Simulation summary

According to r2SCAN meta-GGA, NaLiScSbS4 (space group P2/m) has a formation energy of -1.39 eV atom⁻¹.
At the SevenNet-l3i5 (machine-learned potential) level, monoclinic Ni1 Si4 Ti1 W2 (space group Pm) shows a formation energy of -0.32 eV atom⁻¹.
According to HSE06 hybrid DFT, Zn2CrSe4 (space group P-42m) (remark: doubtful: it includes the strain energy of another functional's geometry) has a formation energy of -0.51 eV atom⁻¹.
At the DFT-LDA level, trigonal Hf1 S1 Se2 Te1 W1 (space group P3m1) (remark: doubtful: it includes the strain energy of another functional's geometry) shows a formation energy of -0.80 eV atom⁻¹.
According to r2SCAN meta-GGA, tetragonal In1 Sb2 Zn2 (space group I4/mmm) has a formation energy of 0.03 eV atom⁻¹.
According to optPBE-vdW, 1T-NbS2 (space group P-3m1) has a formation energy of -1.18 eV atom⁻¹. Experimentally, NbS2 (phase not stated) has a formation enthalpy of -356 kJ/mol (298.15 K).
At the r2SCAN meta-GGA level, monoclinic ordered CsRbAuP0.5As0.5 (space group Pm) shows a formation energy of -0.60 eV atom⁻¹.
At the MACE-MPA-0 (machine-learned potential) level, rhombohedral Ge3 Hf2 Nb2 (space group R-3m) shows a formation energy of -0.31 eV atom⁻¹.
At the MACE-MPA-0 (machine-learned potential) level, hexagonal Au1 Co1 S2 (space group P63/mmc) shows a formation energy of -0.31 eV atom⁻¹.
According to DFT-LDA, monoclinic Hf3 S5 Se1 (space group Cm) (remark: doubtful: it includes the strain energy of another functional's geometry) has a formation energy of -1.63 eV atom⁻¹.
At the DFT (PBEsol) level, ZrTiSi (space group P-62m) shows a formation energy of -0.86 eV atom⁻¹.
At the r2SCAN meta-GGA level, monoclinic Cd2 S1 Se3 Sn1 (space group Cm) shows a formation energy of -0.61 eV atom⁻¹.
At the PET-MAD-S 1.6 (machine-learned potential) level, hexagonal Bi1 Li1 Sr1 (space group P-6m2) shows a formation energy of -0.92 eV atom⁻¹.
At the HSE06 hybrid DFT level, orthorhombic As2 Sb1 Sn4 (space group Ama2) (remark: doubtful: it includes the strain energy of another functional's geometry) shows a formation energy of 0.05 eV atom⁻¹.
At the r2SCAN meta-GGA level, Ti3MoCo2 (space group P-3m1) shows a formation energy of -0.28 eV atom⁻¹.
According to optB88-vdW, tetragonal N1 V8 (space group P42/mnm) (remark: doubtful: it includes the strain energy of another functional's geometry) has a formation energy of -0.37 eV atom⁻¹.